Calculations on the reaction W(CO)6 → W(CO)5* + CO* at a full inhibitor layer of (dimethylamino)trimethylsilane (bound by SiMe3(NMe2) → SiC5H14N* + ½ H2; 2.0 per nm²) on bare W(110) slab (lateral cell area: 1.48 nm²) with r2SCAN+rVV10 (remark: not checked against measurements; the inhibitors move aside, over an unknown barrier) yield a reaction energy to the adsorbed products, relative to the separated reactants of -4.22 eV.

Calculations on the reaction Si3H8 → SiH(SiH3)2* + H* on a-HfO2 with a surface OH coverage of 6.7 per nm² (lateral cell area: 1.19 nm²) with HSE06-D3(BJ)//r2SCAN+rVV10 (remark: not checked against measurements; one patch of a glass that a learned potential made) yield a reaction energy to the adsorbed products, relative to the separated reactants of 0.05 eV.

Calculations on the reaction MoCl5 → MoCl5* (between the inhibitors) at a full inhibitor layer of butanethiol (bound by BuSH → C4H9S* + ½ H2; 5.6 per nm²), less one molecule per cell, on bare Cu(110) slab (lateral cell area: 1.08 nm²) with r2SCAN+rVV10 (remark: not checked against measurements; the inhibitors move aside, over an unknown barrier) yield a reaction energy to the adsorbed products, relative to the separated reactants of -3.19 eV.

With HSE06-D3(BJ)//r2SCAN+rVV10, we obtain for the reaction Ru(dmpd)* + H2 → RuH* + Hdmpd on β-Si3N4(0001) with 6.0 OH and 6.0 NH per nm², carrying the product of O-H* + Ru(dmpd)2 → O-Ru(dmpd)* + Hdmpd (lateral cell area: 1.50 nm²) (remark: not checked against measurements; the precursor's own reaction is doubtful; the slab has a lower form) a reaction energy to the adsorbed products, relative to the separated reactants of -0.21 eV, a reaction energy to the fully separated products, referenced to the separated reactants of 2.34 eV, an overall reaction energy, separated reactants to separated products (annealed surface) of 1.87 eV and an E_des of the gaseous product of 2.55 eV.

Calculations on the reaction C5HF6O2* + H2 → Hhfac + H* at a full inhibitor layer of hexafluoroacetylacetone (enol) (bound by Hhfac → C5HO2F6* + ½ H2; 2.8 per nm²) on bare TiN(100) slab (lateral cell area: 1.78 nm²) with RPBE//r2SCAN+rVV10 (remark: r2SCAN+rVV10 missed its lab check on layers' densities and losses; its electronic state is in doubt; other bonds change too) yield a reaction energy to the fully separated products, referenced to the separated reactants of -0.22 eV.

With optB88-vdW//r2SCAN+rVV10, we obtain for the reaction O-H* + HfCl4 → O-HfCl3* + HCl at a full inhibitor layer of pyridine (bound by pyridine → C5H4N* + H*; 2.0 per nm²) on Mo native oxide, modeled as a-MoO3 with 4.1 OH/nm² (lateral cell area: 1.46 nm²) (remark: not checked against measurements; one patch of a glass that a learned potential made) a reaction energy to the fully separated products, referenced to the separated reactants of -1.28 eV.

Calculations on the reaction Ru(tmm)(CO)3 → Ru(tmm)(CO)2* + CO* (Ru(tmm)(CO)3 = tricarbonyl(trimethylenemethane)ruthenium) at a full inhibitor layer of aniline (bound by aniline → C6H6N* + ½ H2; 4.0 per nm²), less one molecule per cell, on Ru(0001), with a quarter layer of O in hcp hollows (2×2) (1.76 nm² cell) with r2SCAN+rVV10 (remark: not checked against measurements) yield a reaction energy to the adsorbed products, relative to the separated reactants of -1.20 eV.

With rev-vdW-DF2//r2SCAN+rVV10, we obtain for the reaction [C4H12NSi]* + Mo(MeCp)(CO)2(NO) → [C4H12NSi]Mo(MeCp)(CO)(NO)* + CO (Mo(MeCp)(CO)2(NO) = dicarbonyl(methylcyclopentadienyl)(nitrosyl)molybdenum) at a full inhibitor layer of bis(dimethylamino)dimethylsilane (bound by SiMe2(NMe2)2 + H* → SiC4H12N* + C2H7N; 2.1 per nm²) on a-SiO2 with a surface OH coverage of 4.1 per nm² (lateral cell area: 1.45 nm²) (remark: not checked against measurements; one patch of a glass that a learned potential made; the slab has a lower form) a reaction energy to the adsorbed products, relative to the separated reactants of 0.68 eV and a reaction energy to the fully separated products, referenced to the separated reactants of 0.85 eV.

Calculations on the reaction C5H13O3Si* + H* → C5H14O3Si at a full inhibitor layer of trimethoxy(propyl)silane (bound by Si(nPr)(OMe)3 + H* → SiC5H13O2* + CH4O; 2.0 per nm²) on amorphous WO3 with 4.1 OH per nm² (a model of tungsten's native oxide) (1.46 nm² cell) with ωB97M-V//r2SCAN+rVV10 (remark: r2SCAN+rVV10 missed its lab check on layers' densities and losses; one patch of a glass that a learned potential made; other bonds change too; the reference surface relaxed to a lower form) yield a reaction energy to the separated products of 2.70 eV and an E_des of the gaseous product of 1.92 eV.